First-principles data

Crystal  Symmetry  Case  Method  Result
Cr2Ni9Sb  P4/mmm  -  DFT (r2SCAN)  saturation magnetic polarisation J_s 0.42 T; spin polarization at the Fermi level 52 %
Na2PH  Cmcm  -  r2SCAN shifted to the HSE06 gap  calculated absorption onset energy minus bandgap 0.02 eV; absorption threshold for vertical transitions at α = 10 μm⁻¹ 3.10 eV; α_direct at λ = 589 nm 0.00 per μm; ideal solar conversion efficiency of a 0.5 micron thick PV cell without phonon-assisted absorption 17.8 %
Zr4Nb3  P2_1/m  -  DFT (r2SCAN)  ħω_p (intraband, unscreened) 3.22 eV; smallest principal value of unscreened ħω_p 3.00 eV; energy of the lowest plasmon mode 17.78 eV; plasmonic figure of merit −ε′/ε″ at 633 nm 0.48; total solar absorptance of an opaque surface 32 %; fraction of daylight transmitted by a 10-nm-thick film 28 %
zirconium diselenide  P2_1/m  -  DFT (r2SCAN)  mean Bader atomic volume of zirconium 13.8 Å^3; mean Bader atomic volume of selenium 28.5 Å^3
TlBe2PuF8  R-3  -  DFT (r2SCAN)  electron effective mass m_n* (density of states) 41 m0; N_c at 300 K 6.6e+21 cm^-3; E(next same-spin CB) − E(lowest CB) 0.00 eV; exchange splitting between the conduction band minima of the two spin channels 1.58 eV; hole DOS mass m_dh 27 m0; valence-band effective DOS at 300 K 3.5e+21 cm^-3
C14H24LiP  P-1  -  r2SCAN+rVV10  C 2p electron count per atom (filled states) 3.3; VBM-referenced center of mass of the occupied C 2p partial DOS -4.92 eV; P 3p electron count per atom (filled states) 2.6; VBM-referenced center of mass of the occupied P 3p partial DOS -5.91 eV; H 1s electron count per atom (filled states) 0.6; VBM-referenced center of mass of the occupied H 1s partial DOS -5.24 eV
BaEu2ZnO5  Pnma  -  DFT (r2SCAN)  magnitude of C_Q(Zn) 12.1 MHz; frequency of the uppermost Zn NQR line 3.62 MHz
Y2NiSb4  P-4m2  Sb-121 Mossbauer data  r2SCAN+rVV10  mean IS (vs. InSb) -0.03 mm/s
Rh3PdGe2  Pmc2_1  -  DFT (r2SCAN)  worst-axis ρ_0λ 25.2 ×10⁻¹⁶ Ω m²
LaCuZn4  P-6m2  -  DFT (r2SCAN)  ω_p 4.64 eV; √⟨v_F²⟩ 5.93 ×10⁵ m/s; ρ_0 × λ 14.5 ×10⁻¹⁶ Ω m²; ħω_p,min 4.34 eV; maximum plasma frequency 5.20 eV; resistivity scaling figure of merit ρλ for the best axis 12.7 ×10⁻¹⁶ Ω m²
Ca3Be2TiSi2As6O20  P-3c1  -  DFT (r2SCAN)  Ti 3d electron count per atom (filled states) 1.9; VBM-referenced center of mass of the occupied Ti 3d partial DOS -3.80 eV; Si 3p electron count per atom (filled states) 0.9; VBM-referenced center of mass of the occupied Si 3p partial DOS -5.16 eV; As 4s electron count per atom (filled states) 1.3; VBM-referenced center of mass of the occupied As 4s partial DOS -7.01 eV
LuMnSi  Pnma  -  DFT (r2SCAN)  ω_p 2.09 eV; √⟨v_F²⟩ 2.12 ×10⁵ m/s; ρ_0 × λ 25.1 ×10⁻¹⁶ Ω m²; ħω_p,min 1.89 eV; maximum plasma frequency 2.39 eV; resistivity scaling figure of merit ρλ for the best axis 18.6 ×10⁻¹⁶ Ω m²
Pd2PtGa8  C2/m  -  DFT (r2SCAN)  Ga 4p electron count per atom (filled states) 2.0; Ga 4p-band center vs. E_F (occupied states) -4.32 eV
KPbBrF2  Cmcm  -  DFT (r2SCAN)  electron effective mass m_n* (density of states) 1.8 m0; N_c at 300 K 6.1e+19 cm^-3; energy of the next conduction band above the lowest one 0.33 eV; valence-band hole effective mass 3.2 m0; hole DOS mass m_dh 4.7 m0; valence-band effective DOS at 300 K 2.6e+20 cm^-3
Ca4Ga2N  I4_1/amd  -  DFT (r2SCAN)  λ_dip (reflectance) 450 nm; R at the reflectance dip 44 %
BaPdAgSb2  P4/nmm  -  r2SCAN+rVV10  worst-axis ρ_0λ 36.6 ×10⁻¹⁶ Ω m²